{"formula": "Cu2CdSiS2Se2", "sg": "C2, No. 5", "xc": "r2SCAN", "volume per atom [A^3/atom]": 21}
{"formula": "Ga3AlP2Sb2", "sg": "P3m1", "case": "+2% uniaxial strain along [11-20]", "xc": "PBEsol", "volume per atom [A^3/atom]": 25}
{"formula": "HgAlGaSe2", "sg": "C2/m, No. 12", "xc": "PBEsol", "volume per atom [A^3/atom]": 27}
{"formula": "Ni2Si3", "sg": "P6_3/mmc, No. 194", "xc": "LDA", "volume per atom [A^3/atom]": 13}